Simulation summary

Rb2KTlCl4 in P2/m, no. 10 by MACE-MPA-0 (machine-learned potential) => Hill shear modulus 9.35 GPa, Hill Young's modulus EH 23.98 GPa, Voigt-Reuss-Hill Poisson ratio ν_VRH 0.283, polycrystalline longitudinal elastic wave velocity vl 3.085 km/s, transverse wave speed cT in a polycrystalline solid 1.698 km/s, θD from elastic constants 171.2 K
ordered Zn0.25Hg0.75S0.75Se0.25 in R3m, no. 160 by Stillinger-Weber (force field) => Hill shear modulus 24.80 GPa, Hill Young's modulus EH 66.84 GPa, C11 109.5 GPa, C12 55.48 GPa, C13 53.56 GPa, C33 114.5 GPa
ordered K3AuSe0.5S1.5 in R3, no. 146 by GGA-PBEsol => Hill shear modulus 9.16 GPa, Hill Young's modulus EH 23.97 GPa, highest zone-center phonon frequency of the computed cell 348.0 1/cm, mixing enthalpy with respect to R-3c K3AuSe2 and R-3c K3AuS2 1.372 meV per atom, Voigt-Reuss-Hill Poisson ratio ν_VRH 0.308, polycrystalline longitudinal elastic wave velocity vl 3.066 km/s
SrMgSe4 in I222, no. 23 by MACE-MPA-0 (machine-learned potential) => Hill shear modulus 14.08 GPa, Hill Young's modulus EH 37.43 GPa, Voigt-Reuss-Hill Poisson ratio ν_VRH 0.329, polycrystalline longitudinal elastic wave velocity vl 3.531 km/s, transverse wave speed cT in a polycrystalline solid 1.782 km/s, θD from elastic constants 199.0 K
ordered In0.4Ga0.6Sb in R3m, no. 160 by PET-OMAD-S (machine-learned potential) => Hill shear modulus 22.53 GPa, Hill Young's modulus EH 57.86 GPa, C11 77.83 GPa, C12 28.45 GPa, C13 25.37 GPa, C33 88.05 GPa
Mo3AlGa2Sb3 in Fmm2, no. 42 by MACE-MPA-0 (machine-learned potential) => Hill shear modulus 82.50 GPa, Hill Young's modulus EH 207.3 GPa, highest zone-center phonon frequency of the computed cell 277.0 1/cm, mixing enthalpy with respect to I4mm MoAlSb and I4mm MoGaSb -2.040 meV per atom, Voigt-Reuss-Hill Poisson ratio ν_VRH 0.256, polycrystalline longitudinal elastic wave velocity vl 5.377 km/s
ordered Cs0.5K0.5TlO in Cm, no. 8 by GGA-PBEsol => Hill shear modulus 11.43 GPa, Hill Young's modulus EH 28.73 GPa, Voigt-Reuss-Hill Poisson ratio ν_VRH 0.257, polycrystalline longitudinal elastic wave velocity vl 2.304 km/s, transverse wave speed cT in a polycrystalline solid 1.318 km/s
LiInSi2O6 in C222 by GGA-PBEsol => Hill shear modulus 22.25 GPa, Hill Young's modulus EH 62.03 GPa, Voigt-Reuss-Hill Poisson ratio ν_VRH 0.394, polycrystalline longitudinal elastic wave velocity vl 6.353 km/s, transverse wave speed cT in a polycrystalline solid 2.658 km/s
TaZnAl2 in I-4m2, no. 119 by PET-OMat-S (machine-learned potential) => Hill shear modulus 81.13 GPa, Hill Young's modulus EH 198.8 GPa, C11 199.7 GPa, C12 126.2 GPa, C13 58.77 GPa, C33 206.4 GPa
WPt2Cu in P4/mmm, no. 123 by EAM (force field) => Hill shear modulus 47.88 GPa, Hill Young's modulus EH 132.4 GPa, C11 291.2 GPa, C12 104.3 GPa, C13 170.7 GPa, C33 216.4 GPa
CdHg2Se2Te in Cmc2_1, no. 36 by PET-OMAD-S+D3(BJ) (machine-learned potential) => Hill shear modulus 11.91 GPa, Hill Young's modulus EH 33.11 GPa, Voigt-Reuss-Hill Poisson ratio ν_VRH 0.391, polycrystalline longitudinal elastic wave velocity vl 2.968 km/s, transverse wave speed cT in a polycrystalline solid 1.258 km/s, θD from elastic constants 137.2 K
ScTaO4 in C2/m, no. 12 by GGA-PBEsol => Hill shear modulus 55.16 GPa, Hill Young's modulus EH 149.7 GPa, Voigt-Reuss-Hill Poisson ratio ν_VRH 0.356, polycrystalline longitudinal elastic wave velocity vl 6.467 km/s, transverse wave speed cT in a polycrystalline solid 3.054 km/s
K2LuGaO4 in P2/m by MACE-MPA-0+D3(BJ) (machine-learned potential) => Hill shear modulus 52.72 GPa, Hill Young's modulus EH 134.0 GPa, Voigt-Reuss-Hill Poisson ratio ν_VRH 0.271, polycrystalline longitudinal elastic wave velocity vl 5.357 km/s, transverse wave speed cT in a polycrystalline solid 3.004 km/s, θD from elastic constants 415.5 K
LaCu2Pt3 in Cmmm by MACE-MPA-0 (machine-learned potential) => Hill shear modulus 53.16 GPa, Hill Young's modulus EH 142.3 GPa, Voigt-Reuss-Hill Poisson ratio ν_VRH 0.338, polycrystalline longitudinal elastic wave velocity vl 4.043 km/s, transverse wave speed cT in a polycrystalline solid 2.000 km/s, θD from elastic constants 256.3 K
TaNb2Cr2Mo in Cmmm, no. 65 by MACE-MPA-0 (machine-learned potential) => Hill shear modulus 80.95 GPa, Hill Young's modulus EH 218.3 GPa, Voigt-Reuss-Hill Poisson ratio ν_VRH 0.348, polycrystalline longitudinal elastic wave velocity vl 5.877 km/s, transverse wave speed cT in a polycrystalline solid 2.836 km/s, θD from elastic constants 379.9 K
YLuGe2O7 in C2, no. 5 by MACE-MPA-0 (machine-learned potential) => Hill shear modulus 46.47 GPa, Hill Young's modulus EH 124.2 GPa, Voigt-Reuss-Hill Poisson ratio ν_VRH 0.336, polycrystalline longitudinal elastic wave velocity vl 5.799 km/s, transverse wave speed cT in a polycrystalline solid 2.882 km/s, θD from elastic constants 398.9 K
Rb2VF4 in I4/mmm by GGA-PBEsol => Hill shear modulus 22.28 GPa, Hill Young's modulus EH 57.77 GPa, largest local spin magnetic moment μ_spin 2.320 Bohr magnetons, Voigt-Reuss-Hill Poisson ratio ν_VRH 0.296, polycrystalline longitudinal elastic wave velocity vl 4.271 km/s, transverse wave speed cT in a polycrystalline solid 2.297 km/s
SiN2 in Pa-3, no. 205 by PET-OMAD-S (machine-learned potential) => Hill shear modulus 338.5 GPa, Hill Young's modulus EH 762.0 GPa, C11 730.0 GPa, C12 143.8 GPa, C44 372.6 GPa, Voigt-Reuss-Hill Poisson ratio ν_VRH 0.126
NaCl by GGA-PBEsol => Hill shear modulus 15.26 GPa, Hill Young's modulus EH 38.29 GPa, C11 55.26 GPa, C12 11.34 GPa, C44 11.92 GPa [experimental value: shear modulus = 14.8 GPa (treated as isotropic solid), Young's modulus = 40 GPa (polycrystal, hot forged), C11 = 46.8 GPa (adiabatic), C12 = 12.6 GPa (NaCl structure, 298 K, adiabatic), C44 = 12.6 GPa (rocksalt, single crystal, adiabatic)]
AlAs in P4_2/mnm, no. 136 by r2SCAN meta-GGA => Hill shear modulus 23.21 GPa, Hill Young's modulus EH 62.68 GPa, energy difference ΔE with respect to the zincblende phase 73.33 meV per atom, Voigt-Reuss-Hill Poisson ratio ν_VRH 0.350, Vickers hardness HV from an empirical formula 3.505 GPa [experimental value: AlAs (F-43m): shear modulus = 44 GPa, Young's modulus = 116 GPa, Poisson's ratio = 0.27; AlAs (zincblende, F-43m): hardness = 505 kgf/mm²]
CaAl2O4 in Cmcm, no. 63 by MACE-MPA-0 (machine-learned potential) => Hill shear modulus 107.9 GPa, Hill Young's modulus EH 269.9 GPa, Voigt-Reuss-Hill Poisson ratio ν_VRH 0.251, polycrystalline longitudinal elastic wave velocity vl 9.212 km/s, transverse wave speed cT in a polycrystalline solid 5.311 km/s, θD from elastic constants 820.4 K
Ti2PdN in P6_3/mmc, no. 194 by PET-MAD-S 1.6 (machine-learned potential) => Hill shear modulus 73.19 GPa, Hill Young's modulus EH 194.4 GPa, C11 306.6 GPa, C12 112.3 GPa, C13 131.6 GPa, C33 332.9 GPa
Ca2OsO6 in P-3, no. 147 by GGA-PBEsol => Hill shear modulus 24.89 GPa, Hill Young's modulus EH 67.85 GPa, C11 170.6 GPa, C12 70.50 GPa, C13 33.56 GPa, C33 139.1 GPa
HgZn5Te6 in C222, no. 21 by Stillinger-Weber (force field) => Hill shear modulus 19.72 GPa, Hill Young's modulus EH 52.53 GPa, Voigt-Reuss-Hill Poisson ratio ν_VRH 0.332, polycrystalline longitudinal elastic wave velocity vl 3.576 km/s, transverse wave speed cT in a polycrystalline solid 1.794 km/s, θD from elastic constants 194.5 K
Mg4NiCu in I422, no. 97 by PET-OMat-S (machine-learned potential) => Hill shear modulus 25.99 GPa, Hill Young's modulus EH 67.72 GPa, C11 80.35 GPa, C12 58.52 GPa, C13 34.51 GPa, C33 99.07 GPa
ordered Zr0.5Ti0.5Si in Pmc2_1, no. 26 by SevenNet-l3i5 (machine-learned potential) => Hill shear modulus 75.99 GPa, Hill Young's modulus EH 193.6 GPa, ΔE (vs. Pmn21 phase) 13.22 meV per atom, Voigt-Reuss-Hill Poisson ratio ν_VRH 0.274, polycrystalline longitudinal elastic wave velocity vl 7.062 km/s, transverse wave speed cT in a polycrystalline solid 3.939 km/s
Ra3Sr3Te2O4 in P-1, no. 2 by GGA-PBEsol => Hill shear modulus 11.90 GPa, Hill Young's modulus EH 31.49 GPa, Voigt-Reuss-Hill Poisson ratio ν_VRH 0.323, polycrystalline longitudinal elastic wave velocity vl 2.788 km/s, transverse wave speed cT in a polycrystalline solid 1.426 km/s
Nb3W5 in Im-3m, no. 229 by PET-MAD-S 1.6 (machine-learned potential) => Hill shear modulus 81.35 GPa, Hill Young's modulus EH 212.8 GPa, C11 293.7 GPa, C12 130.4 GPa, C44 81.15 GPa, Voigt-Reuss-Hill Poisson ratio ν_VRH 0.308
YAu2In2 in I4/mmm, no. 139 by PET-OMat-S (machine-learned potential) (remark: doubtful: the cell is unstable against strain in DFT) => Hill shear modulus 15.51 GPa, Hill Young's modulus EH 43.86 GPa, C11 99.88 GPa, C12 97.11 GPa, C13 54.10 GPa, C33 149.9 GPa
Sr6Pb2SO in Fm-3m, no. 225 by AM05 => Hill shear modulus 26.85 GPa, Hill Young's modulus EH 64.64 GPa, highest zone-center phonon frequency of the computed cell 289.8 1/cm, Voigt-Reuss-Hill Poisson ratio ν_VRH 0.204, polycrystalline longitudinal elastic wave velocity vl 3.701 km/s, transverse wave speed cT in a polycrystalline solid 2.257 km/s
ZrAlN2 in I4_1/amd, no. 141 by PET-OMat-S (machine-learned potential) => Hill shear modulus 142.4 GPa, Hill Young's modulus EH 356.1 GPa, C11 430.8 GPa, C12 129.4 GPa, C13 126.4 GPa, C33 525.5 GPa
Na2CuPS4 in I-4, no. 82 by HSEsol => Hill shear modulus 9.80 GPa, Hill Young's modulus EH 26.95 GPa, C11 71.35 GPa, C12 29.65 GPa, C13 35.91 GPa, C33 31.80 GPa